First-principles data

According to DFT-r2SCAN, BrCaCl5MgTl2 (P1) has an enthalpy of formation of -1.92 eV per atom.
At the MACE-MPA-0 (machine-learned potential) level, NiAs-type BiRh (P63/mmc) (remark: without LO-TO splitting) shows a highest optical phonon frequency at Γ of 130 cm-1.
At the DFT-HSE06 level, ordered Mg0.25Cd0.75Te (I-42m) shows a mean atomic volume of 34.9 A^3/atom.
According to rev-vdW-DF2, HfN2Zn (P3m1) (uniaxial [0001] strain of +4.5%) has a calculated Eg (direct) of 2.039 eV.